crystal	space group	system	measured	theory	result
chalcopyrite As2SnZn	-	-1.6% uniaxial strain along [001]	unstrained As2SnZn (chalcopyrite, I-42d): band gap 0.73 eV (300 K)	GW (G0W0@HSE06)	computed VBM–CBM gap 0.74 eV
tetragonal Be4CsP3	P4/mmm, tetragonal	+1% uniaxial strain along [100]	-	MACE-MPA-0 (machine-learned potential)	volume 17.1 Å3/atom
tetragonal Ba3Lu2O7	I4/mmm, tetragonal	at 12 GPa	-	r2SCAN	a 4.148 Å; unit-cell parameter c 21.21 Å; calculated density 7.955 g/cm³; average nearest-neighbor distance 2.219 Å; shortest center-to-vertex distance in the Ba coordination polyhedron 2.464 Å; longest Ba bond length in the first coordination shell 2.946 Å
tetragonal MnP2RuY	I-4m2, tetragonal	-	-	HISS	volume 14.6 Å3/atom